We ran Boltzmann equation in r²SCAN+U on BaBi<sub>3</sub>Fe<sub>3</sub>O<sub>12</sub>Ti (R3) (remark: without scattering by spins) and found that its lattice thermal conductivity anisotropy κ<sub>max</sub>/κ<sub>min</sub> at 300 K (r2SCAN+U, BTE) is 1.10, its lowest directional κ<sub>L</sub> at 300 K (r2SCAN+U, phonon BTE) is 1.84 W/m·K and its isotropically averaged lattice contribution to the thermal conductivity at 300 K (DFT+U, r2SCAN functional) is 1.91 W/m·K.
We ran Boltzmann equation in r²SCAN+U on CoNaO<sub>3</sub>Rb (C2/c) (remark: without scattering by spins) and found that its lattice thermal conductivity anisotropy κ<sub>max</sub>/κ<sub>min</sub> at 300 K (r2SCAN+U, BTE) is 2.64, its lowest directional κ<sub>L</sub> at 300 K (r2SCAN+U, phonon BTE) is 2.41 W/m·K and its isotropically averaged lattice contribution to the thermal conductivity at 300 K (DFT+U, r2SCAN functional) is 3.90 W/m·K.
We ran Boltzmann equation in r²SCAN+U on FeO<sub>6</sub>SrTe (C2) (remark: without scattering by spins) and found that its lattice thermal conductivity anisotropy κ<sub>max</sub>/κ<sub>min</sub> at 300 K (r2SCAN+U, BTE) is 1.80, its lowest directional κ<sub>L</sub> at 300 K (r2SCAN+U, phonon BTE) is 4.17 W/m·K and its isotropically averaged lattice contribution to the thermal conductivity at 300 K (DFT+U, r2SCAN functional) is 6.29 W/m·K.
When MnO<sub>10</sub>P<sub>2</sub>Ti<sub>2</sub> (P2<sub>1</sub>/c) is calculated with Boltzmann equation in r²SCAN+U (remark: without scattering by spins), the lattice thermal conductivity anisotropy κ<sub>max</sub>/κ<sub>min</sub> at 300 K (r2SCAN+U, BTE) is 1.32, the lowest directional κ<sub>L</sub> at 300 K (r2SCAN+U, phonon BTE) is 3.59 W/m·K, the Tr(κ<sub>ph</sub>)/3 at 300 K from the phonon Boltzmann equation at the r2SCAN+U level is 4.04 W/m·K and the mean phonon thermal conductivity κ<sub>ph</sub> at 300 K and 20 nm grain size calculated using r2SCAN with a Hubbard U correction is 2.2 W/m·K.
When CrO<sub>5</sub>Ti<sub>2</sub> (P-1) is calculated with Boltzmann equation in r²SCAN+U (remark: without scattering by spins), the lattice thermal conductivity anisotropy κ<sub>max</sub>/κ<sub>min</sub> at 300 K (r2SCAN+U, BTE) is 1.22, the lowest directional κ<sub>L</sub> at 300 K (r2SCAN+U, phonon BTE) is 12.79 W/m·K and the isotropically averaged lattice contribution to the thermal conductivity at 300 K (DFT+U, r2SCAN functional) is 14.16 W/m·K.
When C<sub>4</sub>Mn<sub>3</sub>NaO<sub>12</sub> (R32) is calculated with Boltzmann equation in r²SCAN+U (remark: without scattering by electrons or spins; metallic, and in good metals electrons carry most of the heat; the lattice part leaves out scattering by electrons, so may be too high), the lattice thermal conductivity anisotropy κ<sub>max</sub>/κ<sub>min</sub> at 300 K (r2SCAN+U, BTE) is 1.27, the lowest directional κ<sub>L</sub> at 300 K (r2SCAN+U, phonon BTE) is 1.56 W/m·K and the isotropically averaged lattice contribution to the thermal conductivity at 300 K (DFT+U, r2SCAN functional) is 1.70 W/m·K.
We ran Boltzmann equation in r²SCAN+U on CuMg30MnO32 (P4/mmm) (remark: without scattering by spins) and found that its lattice thermal conductivity anisotropy κ<sub>max</sub>/κ<sub>min</sub> at 300 K (r2SCAN+U, BTE) is 1.12, its lattice thermal conductivity along the least conductive direction at 300 K (r2SCAN+U) is 24.8 W/m·K and its Tr(κ<sub>ph</sub>)/3 at 300 K from the phonon Boltzmann equation at the r2SCAN+U level is 25.82 W/m·K.
When WO2F (C2/c) is calculated with Boltzmann equation in r²SCAN+U (remark: without scattering by spins), the lattice thermal conductivity anisotropy κ<sub>max</sub>/κ<sub>min</sub> at 300 K (r2SCAN+U, BTE) is 1.24, the lowest directional κ<sub>L</sub> at 300 K (r2SCAN+U, phonon BTE) is 10.29 W/m·K, the Tr(κ<sub>ph</sub>)/3 at 300 K from the phonon Boltzmann equation at the r2SCAN+U level is 11.79 W/m·K and the mean phonon thermal conductivity κ<sub>ph</sub> at 300 K and 50 nm grain size calculated using r2SCAN with a Hubbard U correction is 9.3 W/m·K.
When FeO<sub>10</sub>P<sub>2</sub>Ti<sub>2</sub> (P2<sub>1</sub>/c) is calculated with Boltzmann equation in r²SCAN+U (remark: without scattering by spins), the lattice thermal conductivity anisotropy κ<sub>max</sub>/κ<sub>min</sub> at 300 K (r2SCAN+U, BTE) is 1.52, the lowest directional κ<sub>L</sub> at 300 K (r2SCAN+U, phonon BTE) is 2.89 W/m·K, the Tr(κ<sub>ph</sub>)/3 at 300 K from the phonon Boltzmann equation at the r2SCAN+U level is 3.70 W/m·K and the mean phonon thermal conductivity κ<sub>ph</sub> at 300 K and 20 nm grain size calculated using r2SCAN with a Hubbard U correction is 2.31 W/m·K.
When Mn<sub>2</sub>O<sub>9</sub>P<sub>2</sub>Ra (C2) is calculated with Boltzmann equation in r²SCAN+U (remark: without scattering by spins), the lattice thermal conductivity anisotropy κ<sub>max</sub>/κ<sub>min</sub> at 300 K (r2SCAN+U, BTE) is 3.40, the lowest directional κ<sub>L</sub> at 300 K (r2SCAN+U, phonon BTE) is 1.25 W/m·K and the isotropically averaged lattice contribution to the thermal conductivity at 300 K (DFT+U, r2SCAN functional) is 2.73 W/m·K.
We ran Boltzmann equation in r²SCAN+U on CaMn2SnO6 (R3) (remark: without scattering by spins) and found that its lattice thermal conductivity anisotropy κ<sub>max</sub>/κ<sub>min</sub> at 300 K (r2SCAN+U, BTE) is 1.39, its lowest directional κ<sub>L</sub> at 300 K (r2SCAN+U, phonon BTE) is 5.92 W/m·K and its isotropically averaged lattice contribution to the thermal conductivity at 300 K (DFT+U, r2SCAN functional) is 7.47 W/m·K.
We ran Boltzmann equation in r²SCAN+U on BaMn<sub>2</sub>O<sub>4</sub> (P2<sub>1</sub>/m) (remark: without scattering by spins) and found that its lattice thermal conductivity anisotropy κ<sub>max</sub>/κ<sub>min</sub> at 300 K (r2SCAN+U, BTE) is 3.16, its lowest directional κ<sub>L</sub> at 300 K (r2SCAN+U, phonon BTE) is 3.35 W/m·K and its isotropically averaged lattice contribution to the thermal conductivity at 300 K (DFT+U, r2SCAN functional) is 5.88 W/m·K.
When AgCrO<sub>4</sub> (P-1) is calculated with Boltzmann equation in r²SCAN+U (remark: without scattering by spins), the lattice thermal conductivity anisotropy κ<sub>max</sub>/κ<sub>min</sub> at 300 K (r2SCAN+U, BTE) is 4.26, the lowest directional κ<sub>L</sub> at 300 K (r2SCAN+U, phonon BTE) is 0.85 W/m·K and the isotropically averaged lattice contribution to the thermal conductivity at 300 K (DFT+U, r2SCAN functional) is 2.36 W/m·K.
We ran Boltzmann equation in r²SCAN+U on MgO<sub>9</sub>V<sub>4</sub> (P4/n) (remark: without scattering by spins) and found that its lattice thermal conductivity anisotropy κ<sub>max</sub>/κ<sub>min</sub> at 300 K (r2SCAN+U, BTE) is 1.56, its lowest directional κ<sub>L</sub> at 300 K (r2SCAN+U, phonon BTE) is 1.31 W/m·K and its isotropically averaged lattice contribution to the thermal conductivity at 300 K (DFT+U, r2SCAN functional) is 1.80 W/m·K.
When LaMoO<sub>3</sub> (Pnma) is calculated with Boltzmann equation in r²SCAN+U (remark: without scattering by spins), the lattice thermal conductivity anisotropy κ<sub>max</sub>/κ<sub>min</sub> at 300 K (r2SCAN+U, BTE) is 1.08, the lowest directional κ<sub>L</sub> at 300 K (r2SCAN+U, phonon BTE) is 4.99 W/m·K and the isotropically averaged lattice contribution to the thermal conductivity at 300 K (DFT+U, r2SCAN functional) is 5.20 W/m·K.
When MoO<sub>3</sub>Y (Pnma) is calculated with Boltzmann equation in r²SCAN+U (remark: without scattering by spins), the lattice thermal conductivity anisotropy κ<sub>max</sub>/κ<sub>min</sub> at 300 K (r2SCAN+U, BTE) is 1.41, the lowest directional κ<sub>L</sub> at 300 K (r2SCAN+U, phonon BTE) is 1.62 W/m·K, the Tr(κ<sub>ph</sub>)/3 at 300 K from the phonon Boltzmann equation at the r2SCAN+U level is 1.96 W/m·K and the mean phonon thermal conductivity κ<sub>ph</sub> at 300 K and 50 nm grain size calculated using r2SCAN with a Hubbard U correction is 1.7 W/m·K.
When barium cuprate (Cmcm) is calculated with Boltzmann equation in r²SCAN+U (remark: without scattering by spins), the lattice thermal conductivity anisotropy κ<sub>max</sub>/κ<sub>min</sub> at 300 K (r2SCAN+U, BTE) is 1.92, the lowest directional κ<sub>L</sub> at 300 K (r2SCAN+U, phonon BTE) is 4.11 W/m·K, the Tr(κ<sub>ph</sub>)/3 at 300 K from the phonon Boltzmann equation at the r2SCAN+U level is 5.61 W/m·K and the mean phonon thermal conductivity κ<sub>ph</sub> at 300 K and 20 nm grain size calculated using r2SCAN with a Hubbard U correction is 2.38 W/m·K.
We ran Boltzmann equation in r²SCAN+U on Cu5V2O10 (P-1) (remark: without scattering by spins) and found that its lattice thermal conductivity anisotropy κ<sub>max</sub>/κ<sub>min</sub> at 300 K (r2SCAN+U, BTE) is 2.00, its lowest directional κ<sub>L</sub> at 300 K (r2SCAN+U, phonon BTE) is 1.52 W/m·K, its Tr(κ<sub>ph</sub>)/3 at 300 K from the phonon Boltzmann equation at the r2SCAN+U level is 2.15 W/m·K and its mean phonon thermal conductivity κ<sub>ph</sub> at 300 K and 50 nm grain size calculated using r2SCAN with a Hubbard U correction is 1.7 W/m·K.
When Ba<sub>2</sub>Cu<sub>3</sub>GdO<sub>6</sub> (P4/mmm) is calculated with Boltzmann equation in r²SCAN+U (remark: without scattering by spins), the lattice thermal conductivity anisotropy κ<sub>max</sub>/κ<sub>min</sub> at 300 K (r2SCAN+U, BTE) is 2.51, the lowest directional κ<sub>L</sub> at 300 K (r2SCAN+U, phonon BTE) is 2.04 W/m·K and the isotropically averaged lattice contribution to the thermal conductivity at 300 K (DFT+U, r2SCAN functional) is 4.10 W/m·K.
When CaMg<sub>30</sub>O<sub>32</sub>V (P4/mmm) is calculated with Boltzmann equation in r²SCAN+U (remark: without scattering by spins), the lattice thermal conductivity anisotropy κ<sub>max</sub>/κ<sub>min</sub> at 300 K (r2SCAN+U, BTE) is 1.03, the lattice thermal conductivity along the least conductive direction at 300 K (r2SCAN+U) is 28.5 W/m·K and the Tr(κ<sub>ph</sub>)/3 at 300 K from the phonon Boltzmann equation at the r2SCAN+U level is 29.03 W/m·K.
We ran Boltzmann equation in r²SCAN+U on CuO<sub>4</sub>Tm<sub>2</sub> (P2<sub>1</sub>/c) (remark: without scattering by spins) and found that its lattice thermal conductivity anisotropy κ<sub>max</sub>/κ<sub>min</sub> at 300 K (r2SCAN+U, BTE) is 1.37, its lowest directional κ<sub>L</sub> at 300 K (r2SCAN+U, phonon BTE) is 7.87 W/m·K and its isotropically averaged lattice contribution to the thermal conductivity at 300 K (DFT+U, r2SCAN functional) is 9.61 W/m·K.
When Li<sub>5</sub>Ni<sub>2</sub>O<sub>12</sub>P<sub>3</sub> (P-1) is calculated with Boltzmann equation in r²SCAN+U (remark: without scattering by spins), the lattice thermal conductivity anisotropy κ<sub>max</sub>/κ<sub>min</sub> at 300 K (r2SCAN+U, BTE) is 1.29, the lowest directional κ<sub>L</sub> at 300 K (r2SCAN+U, phonon BTE) is 1.54 W/m·K and the isotropically averaged lattice contribution to the thermal conductivity at 300 K (DFT+U, r2SCAN functional) is 1.73 W/m·K.
We ran Boltzmann equation in r²SCAN+U on CaFeMg<sub>30</sub>O<sub>32</sub> (P4/mmm) (remark: without scattering by spins) and found that its lattice thermal conductivity anisotropy κ<sub>max</sub>/κ<sub>min</sub> at 300 K (r2SCAN+U, BTE) is 1.07, its lowest directional κ<sub>L</sub> at 300 K (r2SCAN+U, phonon BTE) is 25.84 W/m·K and its isotropically averaged lattice contribution to the thermal conductivity at 300 K (DFT+U, r2SCAN functional) is 26.41 W/m·K.
We ran Boltzmann equation in r²SCAN+U on guyanaite (chromium(III) oxyhydroxide) (Pmn2<sub>1</sub>) (remark: without scattering by spins) and found that its lattice thermal conductivity anisotropy κ<sub>max</sub>/κ<sub>min</sub> at 300 K (r2SCAN+U, BTE) is 1.58, its lowest directional κ<sub>L</sub> at 300 K (r2SCAN+U, phonon BTE) is 40.38 W/m·K, its Tr(κ<sub>ph</sub>)/3 at 300 K from the phonon Boltzmann equation at the r2SCAN+U level is 51.04 W/m·K and its mean phonon thermal conductivity κ<sub>ph</sub> at 300 K and 50 nm grain size calculated using r2SCAN with a Hubbard U correction is 19.3 W/m·K.